Calculated properties

crystal & symmetry & case & theory & remark & result \\
\hline
Ba₂SrTi₃O₉ & Amm2 & biaxial ε∥ = +2.4%, (001) plane & rigid-ion Morse (force field) & doubtful & energy relative to the unstrained cell 14.86 meV/atom; mean in-plane stress, positive in tension 7.606 GPa \\
CaTa2O6 & P42/mnm & +2.4% biaxial strain in the (100) plane & CHGNet 0.3.0 (machine-learned potential) & - & energy relative to the unstrained cell 9.482 meV/atom; mean in-plane stress, positive in tension 5.072 GPa \\
PtTe2 & - & sheet, +2% biaxial strain in its plane & PET-OMAD-S (machine-learned potential) & - & energy relative to the unstrained cell 6.910 meV/atom; mean in-plane stress, positive in tension 1.214 N/m \\
Pt₂TlS₃ & P3̄m1 & biaxial ε∥ = +0.75%, (0001) plane & PBE & - & energy relative to the unstrained cell 0.874 meV/atom; mean in-plane stress, positive in tension 0.815 GPa \\
cobalt sulfoantimonide & P2₁3 & uniaxial [001] strain of -1.5%, laterally clamped & PBE & - & energy relative to the unstrained cell 3.164 meV/atom; uniaxial stress, positive in tension -3.987 GPa \\
α-quartz GeO2 & P3121 & +1.2% biaxial strain in the (0001) plane & LDA & - & energy relative to the unstrained cell 0.580 meV/atom; mean in-plane stress, positive in tension 0.838 GPa \\
ZrO2 & Pca21 & +2.4% uniaxial strain along [100] & r2SCAN & - & energy relative to the unstrained cell 5.479 meV/atom; uniaxial stress, positive in tension 6.468 GPa \\
ordered Hg₀.₅Zn₀.₅Se & P3m1 & biaxial ε∥ = -1%, (0001) plane & r2SCAN & - & energy relative to the unstrained cell 1.492 meV/atom; mean in-plane stress, positive in tension -0.918 GPa \\
CdPbSSe & R3m & biaxial ε∥ = -2%, (101̄0) plane & rev-vdW-DF2 & - & energy relative to the unstrained cell 5.749 meV/atom; mean in-plane stress, positive in tension -1.840 GPa \\
ordered InTe₀.₅Se₀.₅ & - & ultrathin sheet, ΔL/L0 = +2% along the in-plane direction orthogonal to a shortest lattice vector, other dimensions clamped & PBEsol & - & energy relative to the unstrained cell 2.198 meV/atom; uniaxial stress, positive in tension 0.937 N/m \\
Ni₂AlAs & Pmn2₁ & biaxial ε∥ = +1.6%, (001) plane & PET-OMAD-S (machine-learned potential) & - & energy relative to the unstrained cell 3.052 meV/atom; mean in-plane stress, positive in tension 2.272 GPa \\
AlIn₅As₆ & Cm & under uniaxial strain of +1% in the [010] direction & PBE+D3(BJ) & - & energy relative to the unstrained cell 0.571 meV/atom; uniaxial stress, positive in tension 0.681 GPa \\
PtNi₅ & Pmmm & uniaxial [001] strain of -3%, laterally clamped & PET-OMat-S (machine-learned potential) & - & energy relative to the unstrained cell 12.31 meV/atom; uniaxial stress, positive in tension -11.85 GPa \\
Co₃Ni₅Si₃Ge & Pm & applied [001]–[100] shear of +1.12% & PET-OMat-S (machine-learned potential) & - & energy relative to the unstrained cell 0.291 meV/atom; shear stress 0.735 GPa \\
ZnInGaTe₄ & C2 & biaxial ε∥ = -1.5%, (001) plane & PET-OMat-S (machine-learned potential) & - & energy relative to the unstrained cell 3.040 meV/atom; mean in-plane stress, positive in tension -1.032 GPa \\
alpha-copper indium selenide & - & +1.5% (001) biaxial strain, out-of-plane dimension fixed & SevenNet-0 (machine-learned potential) & - & energy relative to the unstrained cell 3.500 meV/atom; mean in-plane stress, positive in tension 1.421 GPa \\
W₃Ag & P2/m & +3% (010) biaxial strain, out-of-plane dimension fixed & PET-OMAD-S (machine-learned potential) & - & energy relative to the unstrained cell 48.36 meV/atom; mean in-plane stress, positive in tension 15.02 GPa \\
Be4Se3S & P-43m & -3% biaxial strain in the (111) plane & PET-OMat-S (machine-learned potential) & - & energy relative to the unstrained cell 19.03 meV/atom; mean in-plane stress, positive in tension -6.436 GPa \\
Sn₂ZrTiO₆ & Pmm2 & under uniaxial strain of +3% in the [010] direction & MACE-MPA-0 (machine-learned potential) & - & energy relative to the unstrained cell 2.851 meV/atom; uniaxial stress, positive in tension 2.034 GPa \\
In2ScAlN4 & Cm & +2% uniaxial strain along [100] & WC & - & energy relative to the unstrained cell 2.734 meV/atom; uniaxial stress, positive in tension 3.129 GPa \\
ordered W₀.₇₅Mo₀.₂₅O₃ & Amm2 & under uniaxial strain of -2% in the [100] direction & PBEsol & - & energy relative to the unstrained cell 3.908 meV/atom; uniaxial stress, positive in tension -4.356 GPa \\
MgLa2TiO6 & P21/c & -1.5% biaxial strain in the (001) plane & PBE & - & energy relative to the unstrained cell 4.981 meV/atom; mean in-plane stress, positive in tension -4.109 GPa \\
lithium hexafluoroarsenate(V) & R3̄ & biaxial ε∥ = +1.6%, (0001) plane & LDA & doubtful: the pseudopotential, basis or grid may have caused an error & energy relative to the unstrained cell -0.079 meV/atom; mean in-plane stress, positive in tension 0.638 GPa \\
ordered Ge₀.₅Si₀.₅O₂ & Cmmm & under uniaxial strain of +3% in the [010] direction & LDA & doubtful: it includes the strain energy of another functional's geometry & energy relative to the unstrained cell 18.85 meV/atom \\